Simulation summary

Zr₂Ta₃Mo (space group R-3m) by r2SCAN meta-GGA => interband ε2 (3 eV) 19, interband ε2 (5 eV) 11
ordered Hf₀.₅Ti₀.₅Mn (space group Fm-3m) by r2SCAN meta-GGA => interband ε2 (0.5 eV) 52, interband ε2 (0.75 eV) 25, interband ε2 (1 eV) 17, interband ε2 (1.25 eV) 11, interband ε2 (1.5 eV) 6.6, interband ε2 (2 eV) 7.7
Zr₄RhSi (space group I422) by r2SCAN meta-GGA => interband ε2 (0.5 eV) 107, interband ε2 (0.75 eV) 67, interband ε2 (1 eV) 51, interband ε2 (1.25 eV) 42, interband ε2 (1.5 eV) 37, interband ε2 (2 eV) 19
YAgSi (space group P-62m) by r2SCAN meta-GGA => interband ε2 (0.5 eV) 22, interband ε2 (0.75 eV) 14, interband ε2 (1 eV) 19, interband ε2 (1.25 eV) 24, interband ε2 (1.5 eV) 21, interband ε2 (2 eV) 17